When the (022̄1) surface plane of YHfPd₆ [R3̄m] is calculated with r²SCAN, the work function Φ is 4.1 eV.

When Ru4Ir6Sb11Te9 [P1] is calculated with r2SCAN+rVV10, the volume per atom is 22 Å3/atom.

When Mg2Sn7As2Te8 [R-3m] is calculated with r²SCAN, the formation energy per atom is -0.3 eV/atom.

When Zr₂FeSi₂ [C2/m] is calculated with r²SCAN, the calculated electronic band gap is 0.0 eV.